First-principles data

Task: estimate the PET-OMat-S (machine-learned potential) result for Al3YSc2N6 (#12).
Answer: shear modulus (Hill average) 112.9 GPa, Young's modulus (Hill average) 273.5 GPa, Poisson's ratio (Hill average) 0.211, longitudinal speed of sound in a polycrystal 8.440 km/s, transverse speed of sound in a polycrystal 5.108 km/s and elastic Debye temperature 755.9 K

Task: estimate the DFT (PBE) result for ordered Si0.5Ge0.5 (#8) (+1.6% equibiaxial strain in (010)).
Answer: lowest optical phonon at the zone centre (negative if imaginary) 90.02 cm⁻¹

Q: What does DFT (r2SCAN) give for NiPtGe (#119)?
A: The density of states within about 0.2 eV of the Fermi level is 0.313 states/eV per atom and the mean Fermi velocity is 8.556 10⁵ m/s.

Task: estimate the DFT (PBEsol) result for CoPdB2 (#31).
Answer: density of states within about 0.2 eV of the Fermi level 0.457 states/eV per atom

Q: What does DFT (PBEsol) give for a two-dimensional structure of GaIn3Se3S (biaxially strained in plane by -0.75%) (remark: doubtful)?
A: The ionization potential is 6.0 eV.

Task: estimate the SevenNet-l3i5 (machine-learned potential) result for InGaNAs (R3m) (-2% uniaxial strain along [0001]).
Answer: energy relative to the unstrained cell 2.823 meV/atom and uniaxial stress, positive in tension -2.337 GPa

Task: estimate the PBE+D3(BJ) result for Ta3WSe8 (Imm2).
Answer: computed band gap 0.0 eV

Q: What does CHGNet 0.3.0 (machine-learned potential) give for Ni2PtCo3Fe2 (#47) (-3% biaxial strain in (001), no Poisson relaxation)?
A: The energy relative to the unstrained cell is 17.44 meV/atom and the mean in-plane stress, positive in tension is -9.144 GPa.

Task: estimate the DFT (PBEsol) result for CSi2O6 (#5).
Answer: mean electron mass 0.53 electron masses

Task: estimate the vdW-DF-C09 result for HfMnO2Br2 (#25) (+1.2% uniaxial deformation along [010]).
Answer: net moment 0.0 μB per atom

Q: What does DFT (PBEsol) give for NbAlSr2O6 (#123) (remark: without LO-TO splitting)?
A: The top optical phonon is 757 cm⁻¹.

Task: estimate the DFT (PBEsol) result for Mg2LiNaF6 (#38) (+1% equibiaxial strain in (100)).
Answer: computed band gap 6.8 eV

Q: What does PW91 give for SnLi2F6 (#162) (+0.5% uniaxial deformation along [11-20])?
A: The energy relative to the unstrained cell is 0.082 meV/atom and the uniaxial stress, positive in tension is 0.436 GPa.

Task: estimate the DFT (PBEsol) result for AlInScN3 (#156) (+1% equibiaxial strain in (0001)) (remark: without LO-TO splitting).
Answer: top optical phonon 649 cm⁻¹

Q: What does DFT (PBEsol) give for LaYO3 (P3m1)?
A: The energy of formation is -3.5 eV per atom.

Task: estimate the DFT (PBEsol) result for B1 InN.
Answer: energy of formation 0.1 eV per atom
Measurements on InN (P63mc) find a formation enthalpy of -4.8 kcal/mol (298 K).

Task: estimate the DFT (PBE) result for Cu2NBr (#115).
Answer: density 5.482 g/cm³, mean distance to the nearest neighbour 2.108 Å, lattice constant a 3.331 Å, lattice constant c 6.033 Å and mean distance from the Br site to its 4 nearest neighbours 2.628 Å

Task: estimate the DFT (PBE) result for SnCSi2O8 (C2) (+1.5% biaxial strain in the (010) plane).
Answer: volume 13 Å³ per atom

Q: What does DFT (PBEsol) give for HfZr5N6 (C2/m) (-1% biaxial strain in the (100) plane)?
A: The lattice constant a is 16.55 Å, the lattice constant b is 3.231 Å, the lattice constant c is 5.504 Å, the density is 8.599 g/cm³, the mean distance to the nearest neighbour is 2.242 Å and the shortest distance from Zr to its first shell of neighbours is 2.249 Å.

Q: What does DFT (PBEsol) give for Nb2TaSe6 (#12) (remark: doubtful: it includes the strain energy of another functional's geometry)?
A: The energy of formation is -0.8 eV per atom.

Task: estimate the DFT (PBEsol) result for α-GeTe (#160) (-1.2% uniaxial deformation along [0001]).
Answer: energy relative to the unstrained cell 0.625 meV/atom and uniaxial stress, positive in tension -0.589 GPa

Q: What does r2SCAN+rVV10 give for Ru2SiO (#187)?
A: The density of states within about 0.2 eV of the Fermi level is 0.868 states/eV per atom.

Q: What does MACE-MPA-0 (machine-learned potential) give for SnNiCo2 (#216)?
A: The volume is 13 Å³ per atom.

Q: What does SevenNet-0 (machine-learned potential) give for Fe6NbSi6 (#191)?
A: The elastic constant C44 is 35.99 GPa, the Poisson's ratio (Hill average) is 0.371, the longitudinal speed of sound in a polycrystal is 6.514 km/s, the transverse speed of sound in a polycrystal is 2.946 km/s and the elastic Debye temperature is 434.0 K.